Li4PtO4 (I4/m); PBEsol; volume: 9.6 Å³/atom